Calculated properties

triclinic Rb2UO2Cl4·2H2O [P-1, no. 2] was studied in r²SCAN, where its phonon contribution to the Helmholtz free energy (T = 50 K) equals 108 meV atom⁻¹, its phonon contribution to the Helmholtz free energy (T = 100 K) equals 103 meV atom⁻¹, its phonon contribution to the Helmholtz free energy (T = 200 K) equals 84 meV atom⁻¹, its phonon contribution to the Helmholtz free energy (T = 298 K) equals 56 meV atom⁻¹, its phonon contribution to the Helmholtz free energy (T = 600 K) equals -64 meV atom⁻¹ and its phonon contribution to the Helmholtz free energy (T = 1000 K) equals -276 meV atom⁻¹.
Within HSE06 + spin-orbit coupling, tetragonal MgZrPt2Sb2 [I-42d, no. 122] is found to have an undoped electrical conductivity over relaxation time at 300 K of 8.9e-05 ×10¹⁸ per Ω m s, an undoped electrical conductivity over relaxation time at 600 K of 0.021 ×10¹⁸ per Ω m s and an undoped electrical conductivity over relaxation time at 900 K of 0.18 ×10¹⁸ per Ω m s.
Within r²SCAN, orthorhombic SrBiO2Cl [Cmcm, no. 63] is found to have a constant-volume specific heat (Cv, 298 K) of 0.299 kJ/(kg K).
Within r²SCAN, orthorhombic MgZnS2 [Pmc2_1, no. 26] is found to have an elastic modulus c44 of 24.2 GPa, an elastic modulus c55 of 21.8 GPa and an elastic modulus c66 of 23.3 GPa.
tetragonal MgSnP2 [I-42d, no. 122] (calculated at 600 K) was studied in r²SCAN, where its phonon thermal conductivity in the a direction inside one 100 nm grain equals 4.0 W/(m K), its intragrain lattice thermal conductivity along b for a grain size of 100 nm equals 4.0 W/(m K) and its lattice thermal conductivity along the c axis within a single 100 nm grain equals 4.5 W/(m K).
Within r²SCAN, orthorhombic SbOF3 [P2_12_12_1, no. 19] (calculated at 300 K) is found to have a lattice thermal conductivity (kL) of 1.8 W/(m K), a κ_lat without phonon-isotope scattering of 1.8 W/(m K), a lattice thermal conductivity at a crystallite size of 100 nm of 1.4 W/(m K), a lattice contribution to the thermal diffusivity of 0.71 mm²/s, an isochoric heat capacity Cv of 2.47 MJ/(m³ K) and a heat-capacity-weighted anharmonic linewidth-to-frequency ratio in percent of 3.2.
monoclinic AgCo(SO4)2 [C2/m, no. 12] was studied in r2SCAN+U, where its calculated bandgap equals 0.00 eV.
Within r²SCAN, trigonal Th2PON [P3m1, no. 156] (calculated at 300 K) is found to have a lattice thermal conductivity (kL) of 14 W/(m K), a κ_lat without phonon-isotope scattering of 14 W/(m K), a lattice thermal conductivity at a crystallite size of 100 nm of 7.3 W/(m K), a lattice contribution to the thermal diffusivity of 7.7 mm²/s, an isochoric heat capacity Cv of 1.85 MJ/(m³ K) and a heat-capacity-weighted anharmonic linewidth-to-frequency ratio in percent of 1.1.
Within r2SCAN+U, rhombohedral GaVF6 [R-3, no. 148] (calculated at 600 K) is found to have a phonon thermal conductivity in the a direction inside one 100 nm grain of 3.7 W/(m K), an intragrain lattice thermal conductivity along b for a grain size of 100 nm of 3.7 W/(m K) and a lattice thermal conductivity along the c axis within a single 100 nm grain of 5.0 W/(m K).
Within r2SCAN + spin-orbit coupling, hole-type charge carriers in stannite Ag2CdSnSe4 (remark: The undoped crystal's own electrons and holes change the coefficient by 10 μV/K or more up to 10¹⁸ per cm³ at 300 K, up to 10¹⁹ at 600 K and up to 10²⁰ at 900 K, and the second set's often at heavier doping and lower temperature too. Those values, of which some even have their sign reversed, hang on the gap, and on giving electrons and holes the same relaxation time. r2SCAN usually makes a gap too narrow. HSE06 gives these bands a gap of 0.65 eV) is found to have a max. power factor/τ (Seebeck magnitude ≥ 100 μV/K, T = 300 K) of 9.2 ×10¹⁰ W/(m K² s).
Within r2SCAN+U, tetragonal CrSnSbO6 [P4_2nm, no. 102] (calculated at 300 K) is found to have a median mean free path of heat-carrying phonons of 130 nm, a median group velocity of heat-carrying phonons of 3.9 km s⁻¹ and a median lifetime of the phonons responsible for heat conduction of 30 ps.
Within r²SCAN, monoclinic TaNbO5 [Cc, no. 9] is found to have an elastic modulus c46 of 11.6 GPa.
orthorhombic Zn(OH)F [Pnma, no. 62] was studied in r²SCAN, where its shortest O–H bond length equals 0.97 Å, its shortest H–F bond length equals 1.89 Å and its shortest Zn–O bond length equals 2.03 Å.
ZnGaAlSe4 [I-4] (at 300 K) was studied in r²SCAN, where its 50% thermal conductivity accumulation frequency equals 40 1/cm and its 90% thermal conductivity accumulation frequency equals 75 1/cm.
Hole-type charge carriers in cubic PbS [Pm-3m, no. 221] was studied in r2SCAN + spin-orbit coupling (remark: The undoped crystal's own electrons and holes change the coefficient by 10 μV/K or more up to 10²¹ per cm³ at 300 K, up to 10²¹ at 600 K and up to 10²¹ at 900 K, and the second set's often at heavier doping and lower temperature too. Those values hang on the overlap, and on giving electrons and holes the same relaxation time. r2SCAN can close a real gap. HSE06 gives these bands no gap), where its S at carrier concentration 1e+18 cm⁻³ and T = 300 K equals 45 μV/K, its S at carrier concentration 1e+19 cm⁻³ and T = 300 K equals 45 μV/K, its S at carrier concentration 1e+20 cm⁻³ and T = 300 K equals 45 μV/K and its S at carrier concentration 1e+21 cm⁻³ and T = 300 K equals 43 μV/K.
Within r2SCAN + spin-orbit coupling, n-type carriers in monoclinic Mg2Nb2O7 [C2/m, no. 12] is found to have a S at carrier concentration 1e+18 cm⁻³ and T = 600 K of -700 μV/K, a S at carrier concentration 1e+19 cm⁻³ and T = 600 K of -502 μV/K, a S at carrier concentration 1e+20 cm⁻³ and T = 600 K of -306 μV/K and a S at carrier concentration 1e+21 cm⁻³ and T = 600 K of -127 μV/K.